DFT results

r2SCAN+U predicts that schiavinatoite (NbBO4) has a bulk modulus K of 279 GPa.